Computed values

| formula | space group | system | functional | remark | result |
|---|---|---|---|---|---|
| Ti3BO | No. 63 | - | r2SCAN meta-GGA | - | B0 184 GPa |
| TaO | No. 166 | - | r2SCAN meta-GGA | - | total magnetic moment per atom 0.00 μB per atom |
| VPd3S | Cc | (11-1) surface | r2SCAN meta-GGA | - | surface formation energy 0.61 J/m² |
| CsRbPa2Te6 | No. 225 | - | HSE06 hybrid DFT | - | calculated energy band gap 0.82 eV |
| ZnAuF3 | No. 61 | - | r2SCAN meta-GGA | - | ΔHf -1.82 eV atom⁻¹ |
| Y5B | No. 166 | - | r2SCAN meta-GGA | - | ΔHf -0.11 eV atom⁻¹ |
| Be2PCl | No. 122 | - | r2SCAN meta-GGA | - | volume 16.1 Å^3/atom |
| ZnSnMo2O6 | No. 146 | - | r2SCAN+U | - | maximum local moment m_max 1.78 μB; saturation magnetisation μ_0M_s 0.00 T; energy gain of the FM state over the most stable alternative spin configuration -1 meV per magnetic atom |
| SnMo2Se5 | No. 4 | - | r2SCAN+rVV10 | - | total magnetic moment per atom 0.00 μB per atom |
| AgBiI | No. 164 | - | HSE06 with spin-orbit coupling | - | calculated energy band gap 0.00 eV |
| BaZrNbSe5 | No. 1 | - | r2SCAN meta-GGA | - | volume 29.1 Å^3/atom |
| CrFe3As3 | No. 12 | - | r2SCAN+rVV10 | - | ΔHf -0.10 eV atom⁻¹ |
| ScGeSeF5 | No. 74 | - | HSE06 hybrid DFT | - | calculated smallest direct band-gap energy Eg,dir 3.04 eV; calculated band gap with SOC 2.75 eV |
| (110)-oriented Ca6CoPd8Si3 surface | No. 12 | non-spin-polarized | DFT (PBEsol) | - | surface formation energy 1.14 J/m² |
| MgTi3O4N2 | No. 1 | - | r2SCAN meta-GGA | - | ΔHf -2.63 eV atom⁻¹ |
| Al5BiP4 | R-3m | no spin | r2SCAN+rVV10 | - | ρ_calc 3.39 g/cm3; E_coh 4.03 eV atom⁻¹; Fermi-level density of states 0.143 per eV per atom |
| Rb6Ti7Te14 | No. 148 | - | r2SCAN meta-GGA | the magnetic order is undecided | total magnetic moment per atom 0.22 μB per atom |
| Ge2VO6 | C2/c | - | r2SCAN+U | - | volume 12.6 Å^3/atom |
| Nb3InBi | No. 51 | - | r2SCAN+rVV10 | - | volume 21.3 Å^3/atom |
| Y2MoO5(O2) | No. 14 | - | r2SCAN+rVV10 | - | ρ_calc 5.35 g/cm3; energy above the lowest-energy combination of other phases 97 meV atom⁻¹; E_coh 6.31 eV atom⁻¹ |
| LiMnBi | No. 129 | - | r2SCAN meta-GGA | - | maximum local moment m_max 4.16 μB; saturation magnetisation μ_0M_s 0.00 T |
| Ag3ScO3 | No. 2 | - | r2SCAN meta-GGA | - | volume 14.1 Å^3/atom |
| CuMnAsO4 | No. 63 | - | a learned potential, on a structure that the potential relaxed and DFT didn't | - | V_MLIP (MLIP-relaxed geometry, not DFT-relaxed) 11.57 Å^3/atom; ΔEf with both energy and relaxation from an ML potential instead of DFT -1.533 eV atom⁻¹; MLIP energy above competing phases (MLIP-relaxed structure, no DFT relaxation) 11 meV atom⁻¹ |
| Zr3P4S10 | No. 12 | non-spin-polarized | r2SCAN+rVV10 | - | ρ_calc 2.92 g/cm3; E_coh 4.60 eV atom⁻¹ |
| Ni2Cu3Bi3 | P-3 | - | r2SCAN+rVV10 | the magnetic order is undecided | total magnetic moment per atom 0.16 μB per atom |
| Nb3TeI6Br | No. 156 | - | HSE06 hybrid DFT | - | calculated smallest direct band-gap energy Eg,dir 1.16 eV |
| Sr3BiO5 | No. 9 | - | r2SCAN meta-GGA | - | ΔHf -2.39 eV atom⁻¹ |
| CaNiAu5As3 | I4mm | - | r2SCAN meta-GGA | - | ΔHf -0.20 eV atom⁻¹ |
| (102)-oriented Mg3MoN4 surface | No. 2 | - | r2SCAN meta-GGA | - | surface formation energy 1.27 J/m² |
| (01-12)-oriented Ca5Fe6O14 surface | No. 148 | - | r2SCAN meta-GGA | - | surface formation energy 1.06 J/m² |
| (110)-oriented Cu2MgZrS4 surface | No. 82 | - | r2SCAN meta-GGA | - | surface formation energy 0.64 J/m² |
| YNiPt | P63/mmc | - | r2SCAN meta-GGA | the magnetic order is undecided | maximum local moment m_max 0.53 μB; saturation magnetisation μ_0M_s 0.00 T; spin polarization ratio at the Fermi energy (absolute value) 0.00 %; energy gain of the FM state over the most stable alternative spin configuration -4 meV per magnetic atom |